First-principles data

We ran ωB97X-D3(BJ) on gaseous CCl2BrI⁻ (doublet, anion of: bromodichloroiodomethane) and found that its θ(Cl–C–I) is 108 deg.